Computed values

half-Heusler ZrRhBi, +1% (001) biaxial strain by PBEsol => volume 22 Å³/atom
NbNi4 (I4/m) by r2SCAN => volume 12 Å³/atom
hexagonal CrRh₂ (P6₃/mmc, #194) by vdW-DF2 => density of states within about 0.2 eV of the Fermi level 0.959 states/eV per atom
tetragonal ScAl₄N₅ (I-4m2, #119) by MACE-MPA-0 (machine-learned potential) => lowest optical phonon at the zone centre (negative if imaginary) 131.6 cm⁻¹
cubic Co₇Al (Fm-3m, #225), uniaxial [001] strain of -1.5% by MEAM (force field) => energy relative to the unstrained cell 0.925 meV/atom, uniaxial stress, positive in tension -1.623 GPa
tetragonal ZrAl₂Si (I4/mmm, #139) by LDA => volume 16 Å³/atom
orthorhombic HfTaNbAl₉ (Fmm2, #42) by PBEsol => volume 16 Å³/atom
α-bismuth(III) telluride by TASK => computed band gap 1.1 eV [experiment: band gap 0.13 eV (trigonal)]
tetragonal Hg₃SeTe₂ (I-4m2, #119), uniaxial [100] strain of -1.5% by BEEF-vdW (remark: without LO-TO splitting) => highest zone-center phonon 134 cm-1
rhombohedral NaRb₂TlF₆ (R-3, #148), -0.75% (0001) biaxial strain by LDA => energy relative to the unstrained cell 0.381 meV/atom, mean in-plane stress, positive in tension -0.512 GPa
CsRbV2N4 (F-43m) by TM => formation energy -0.8 eV/atom
orthorhombic In₂TeS (Pmn2₁, #31), uniaxial [001] strain of +1.2% by HSE06 => computed smallest direct gap 1.702 eV
cubic AgRhCuSi (F-43m, #216) by PET-MAD-S 1.6 (machine-learned potential) => elastic constant C11 167.3 GPa, elastic constant C12 167.7 GPa, elastic constant C44 45.85 GPa
trigonal H₂P₂ZrO₆ (P-3m1, #164) by HSE06+BSE => binding energy of the lowest direct exciton 1.161 eV, energy of the lowest bright exciton 5.509 eV, refractive index at 589 nm with excitons 1.806
Mn4Pt3Ni (P4/mmm) by PBEsol => lowest optical phonon at the zone centre (negative if imaginary) 61.94 cm⁻¹
cubic Ag₃Ga (Pm-3m, #221), +0.8% (111) biaxial strain by rSCAN => computed band gap 0.0 eV
monoclinic NbCu (P2/m, #10) by HSE06 => formation energy 0.2 eV/atom
trigonal CdHg₄Zn₃S₈ (P3m1, #156) by Stillinger-Weber (force field) => shear modulus (Hill average) 29.48 GPa, Young's modulus (Hill average) 78.84 GPa, elastic constant C11 125.7 GPa, elastic constant C12 60.70 GPa, elastic constant C13 57.04 GPa, elastic constant C33 125.7 GPa
tetragonal RbNaMg₂As₂ (P4mm, #99) by PET-OMat-S (machine-learned potential) (remark: without LO-TO splitting) => highest zone-center phonon 290 cm-1
orthorhombic MgCdHf₂O₆ (Amm2, #38) by r2SCAN => density 8.382 g/cm³, mean distance to the nearest neighbour 2.097 Å, lattice constant a 7.620 Å, lattice constant b 3.089 Å, lattice constant c 9.927 Å, mean distance from Cd to its 8 nearest neighbours 2.476 Å
triclinic GaTeH (P-1, #2) by rVV10 => volume 25 Å³/atom
monoclinic K₂SnBr₄ (C2/m, #12) by PET-MAD-S 1.6 (machine-learned potential) => bulk modulus 14 GPa
tetragonal NbSbO₅ (P4/n, #85) by r2SCAN (remark: without LO-TO splitting) => highest zone-center phonon 904 cm-1
Na3LiSr2O4 (Cm), +2% biaxial strain in the (100) plane by HSE06+BSE => refractive index at 589 nm with excitons 1.964